Calculated properties

r2SCANh gives CuZn2AlSe4 (No. 121) a calculated minimum vertical gap between the valence and conduction bands of 2.19 eV, a calculated energy gap including spin-orbit interaction of 2.14 eV, a crystallographic density D_x of 5.03 g cm⁻³ and an E_hull (compound itself excluded from the hull) of 0 meV/atom.

HSE06+D3 predicts that 3R-LaCuO2 has a calculated minimum vertical gap between the valence and conduction bands of 3.97 eV, a crystallographic density D_x of 5.53 g cm⁻³ and an E_hull (compound itself excluded from the hull) of 61 meV/atom.

r2SCAN+rVV10 predicts that Ba2ZrS4 (No. 138) has a calculated minimum vertical gap between the valence and conduction bands of 0.98 eV.

HSE06 predicts that InGaAsP (No. 160) has a calculated minimum vertical gap between the valence and conduction bands of 0.65 eV, a calculated energy gap including spin-orbit interaction of 0.53 eV, a crystallographic density D_x of 4.96 g cm⁻³ and an E_hull (compound itself excluded from the hull) of 87 meV/atom.

HSE06+D3 predicts that Cu2BeSiTe4 (No. 121) has a calculated minimum vertical gap between the valence and conduction bands of 1.16 eV, a calculated energy gap including spin-orbit interaction of 0.69 eV, a crystallographic density D_x of 5.85 g cm⁻³ and an E_hull (compound itself excluded from the hull) of 17 meV/atom.

HSE06 predicts that PtSe2 (P-3m1) has a calculated minimum vertical gap between the valence and conduction bands of 1.27 eV.

HSE06 gives NaGdTiO4 (Pbcm) a calculated minimum vertical gap between the valence and conduction bands of 4.23 eV and a calculated energy gap including spin-orbit interaction of 4.21 eV.

HSE06 predicts that CuMgVO4 (Cmcm) has a calculated minimum vertical gap between the valence and conduction bands of 2.83 eV.

HSE06 predicts that CuGaSeS (No. 9) has a calculated minimum vertical gap between the valence and conduction bands of 1.74 eV, a crystallographic density D_x of 4.95 g cm⁻³ and an E_hull (compound itself excluded from the hull) of 6 meV/atom. In experiments on CuGaSeS (I-42d), the optical gap is 1.92 eV (temperature not clearly stated, probably 77 K, absorption).

HSE06 predicts that Al3BN4 (P1) (no spin) has a calculated minimum vertical gap between the valence and conduction bands of 5.20 eV and a crystallographic density D_x of 3.17 g cm⁻³.

HSE06 gives ZnSiAs2 (P-4m2) a calculated minimum vertical gap between the valence and conduction bands of 1.00 eV. Experiment gives ZnSiAs2 (I-42d) a smallest direct gap of 2.12 eV (300 K, reflectance spectra).

HSE06 predicts that La3AgSnS7 (No. 173) has a calculated minimum vertical gap between the valence and conduction bands of 3.06 eV.

HSE06 gives Y3RhO6 (R-3) a calculated minimum vertical gap between the valence and conduction bands of 3.87 eV.

r2SCAN+U+rVV10 predicts that Mg3V2O8 (magnesium orthovanadate) (No. 64) has a calculated minimum vertical gap between the valence and conduction bands of 3.76 eV. When Mg3V2O8 (Cmce) is measured, the optical gap is 3.85 eV (fundamental absorption boundary, optical absorption).

r2SCAN0 gives Sr2SiO4 (strontium orthosilicate) (No. 36) a calculated minimum vertical gap between the valence and conduction bands of 6.17 eV, a crystallographic density D_x of 5.17 g cm⁻³ and an E_hull (compound itself excluded from the hull) of 521 meV/atom. Measurements on Sr2SiO4 (phase not stated) find a density of 4.506 g/cm³.

HSEsol gives Cu2Ga2Te3Se (No. 5) a calculated minimum vertical gap between the valence and conduction bands of 1.35 eV, a calculated energy gap including spin-orbit interaction of 1.15 eV, a crystallographic density D_x of 5.99 g cm⁻³ and an E_hull (compound itself excluded from the hull) of 12 meV/atom.

HSE06 predicts that Tl3NbSe4 (No. 217) has a calculated minimum vertical gap between the valence and conduction bands of 2.61 eV.

r2SCAN0 predicts that Ba2LuBiO6 (No. 148) has a calculated minimum vertical gap between the valence and conduction bands of 5.02 eV, a crystallographic density D_x of 8.24 g cm⁻³ and an E_hull (compound itself excluded from the hull) of -106 meV/atom.

r2SCAN+U gives ScPO4 (scandium orthophosphate) (No. 63) a calculated minimum vertical gap between the valence and conduction bands of 4.18 eV.

HSE06 predicts that BiNiIO6 (No. 163) has a calculated minimum vertical gap between the valence and conduction bands of 3.20 eV.

HSE06 gives BiCd2O2(AsO4) (No. 36) a calculated minimum vertical gap between the valence and conduction bands of 3.75 eV.

r2SCANh predicts that TlTaO4 (P2/c) has a calculated minimum vertical gap between the valence and conduction bands of 3.81 eV, a calculated energy gap including spin-orbit interaction of 3.57 eV, a crystallographic density D_x of 9.79 g cm⁻³ and an E_hull (compound itself excluded from the hull) of -33 meV/atom.

HSE06+D3 gives GeSe2 (germanium diselenide) (No. 164) a calculated minimum vertical gap between the valence and conduction bands of 1.17 eV, a calculated energy gap including spin-orbit interaction of 0.29 eV, a crystallographic density D_x of 5.93 g cm⁻³ and an E_hull (compound itself excluded from the hull) of 106 meV/atom. As measured, GeSe2 (P21/c) has a band gap of 2.5 eV (crystalline). As measured, GeSe2 (amorphous) has an optical gap of 2.2 eV (optical absorption) and a density of 4.16 g/cm³ (293 K).

HSE06 predicts that yavapaiite-type BaGe(PO4)2 (C2/m) has a calculated minimum vertical gap between the valence and conduction bands of 6.65 eV, a crystallographic density D_x of 4.20 g cm⁻³ and an E_hull (compound itself excluded from the hull) of -33 meV/atom.